DFT results

Formula	Space group	System	Method	Remark	Result
Ca2Rh3P	R-3m	neutral phosphorus vacancy, supercell of 24 atoms	r2SCAN+SOC	-	N(E) within ~0.4 eV of EF 0.483 states/eV per atom
Fe4Al3B2	P4/mmm	substitutional platinum impurity at the iron site (14-fold site), 1 out of 16	r2SCAN	-	N(E) within ~0.4 eV of EF 0.293 states/eV per atom
CsCoS2	Immm	-	r2SCAN	-	N(E) within ~0.4 eV of EF 0.377 states/eV per atom; spin polarization around the Fermi energy 47.64 %; highest spin magnetic moment among all atomic sites 2.539 μB
Sr2LaRh4Sb3	P-4m2	neutral antimony vacancy (4-fold site), supercell of 30 atoms	PBEsol	-	N(E) within ~0.4 eV of EF 0.693 states/eV per atom
TaRuCoZn	F-43m	Pt substituting for Ru, 1 in 8	BEEF-vdW	-	N(E) within ~0.4 eV of EF 0.492 states/eV per atom
Mg2PtGaO6	R3	neutral gallium-on-platinum antisite, supercell of 40 atoms	BEEF-vdW	doubtful: the average over energy may be far from the value at the Fermi level itself, and can even change the other way	N(E) within ~0.4 eV of EF 0.464 states/eV per atom
corundum-type Ti2O3	R-3c	substitutional lead impurity at the titanium site, 1 out of 16	GFN1-xTB (tight binding)	-	N(E) within ~0.4 eV of EF 1.492 states/eV per atom
TaS2	R-3m	substitutional fluorine impurity at the sulfur site (site 1 of 2), 1 out of 16	mBEEF	-	N(E) within ~0.4 eV of EF 0.459 states/eV per atom
D022 VAl3	I4/mmm	-	WC	-	N(E) within ~0.4 eV of EF 0.295 states/eV per atom
TiCu2Ge	P4/mmm	neutral Cu vacancy, 32-atom cell	r2SCAN+D3(BJ)-ATM	-	N(E) within ~0.4 eV of EF 0.551 states/eV per atom
Pd2AuSn4	C2/m	-	r2SCAN	-	N(E) within ~0.4 eV of EF 0.348 states/eV per atom
Sr2RuCo3Ge4	C222	substitutional iridium impurity at the cobalt site (site 2 of 3), 1 out of 9	HSE06	-	N(E) within ~0.4 eV of EF 0.251 states/eV per atom
La8GeSe7	I4/mmm	-	HSE06	-	N(E) within ~0.4 eV of EF 0.436 states/eV per atom
Sc2MoCr	P4mm	neutral chromium vacancy, supercell of 32 atoms	HISS	-	N(E) within ~0.4 eV of EF 0.570 states/eV per atom
Zr2Si	I4/mcm	substitutional lithium impurity at the silicon site, 1 out of 8	r2SCAN	-	N(E) within ~0.4 eV of EF 0.656 states/eV per atom
Ta2TiO6	P42/mnm	neutral titanium vacancy, supercell of 36 atoms	HSE06	-	N(E) within ~0.4 eV of EF 0.149 states/eV per atom; spin polarization around the Fermi energy 36.60 %; net magnetic moment of the simulation cell (spin only) 4 μB; highest spin magnetic moment among all atomic sites 0.896 μB
RuNi3Si4	R3	neutral nickel-on-silicon antisite (next to 5 Ni, 2 Ru and 6 Si), supercell of 32 atoms	vdW-DF2	-	N(E) within ~0.4 eV of EF 0.323 states/eV per atom
Sc4IrCuAuIn	P2/m	-	vdW-DF2	-	N(E) within ~0.4 eV of EF 0.698 states/eV per atom
La2Pt4CuSi3	C222	-	HISS	-	N(E) within ~0.4 eV of EF 0.358 states/eV per atom
Hf2Nb2VC5	R-3m	neutral hafnium vacancy, supercell of 40 atoms	mBEEF	-	N(E) within ~0.4 eV of EF 0.300 states/eV per atom
Cu2HgSiSe2Te2	Fmm2	neutral mercury-on-silicon antisite, supercell of 32 atoms	PBEsol	-	N(E) within ~0.4 eV of EF 0.317 states/eV per atom
ZrRhGa	P-62m	Sc substituting for Zr, 5.56% Sc	HSEsol	doubtful: the cells may differ in a second way, such as a distortion that only some of them made, so their differences needn't come from the stated change	N(E) within ~0.4 eV of EF 0.408 states/eV per atom
CaLa4Te5	I4/m	substitutional iodine impurity at the tellurium site (next to 1 Ca and 5 La), 1 out of 15	LDA	-	N(E) within ~0.4 eV of EF 0.541 states/eV per atom
Sc2C	P-3m1	substitutional silver impurity at the scandium site, with 12.5% silver	LDA	-	N(E) within ~0.4 eV of EF 0.615 states/eV per atom